Computed values

* a-Al2O3 on (-201)-oriented β-Ga2O3, O atom (bonded to 3 Al at 1.74 to 1.99 Å; 2.0 Å from the defect's centre; 4.1 Å into the amorphous Al2O3 from the interface) at an O vacancy (charge +2; 2.6 Å into the amorphous Al2O3 from the interface) in a stack: DFT-HSE06 (remark: one small model of the interface; the glass has partly ordered; includes a wider rearrangement of the stack) intrinsic-atomic-orbital (IAO) charge of O (ground state) -0.90 e
* bond-breaking step that turns adsorbed CH3CH into adsorbed CH2CH plus hydrogen adatom on Al/Ru-terminated RuAl(110): RPBE//rev-vdW-DF2 (remark: not checked against measurements) reaction energy (each species adsorbed separately) -0.31 eV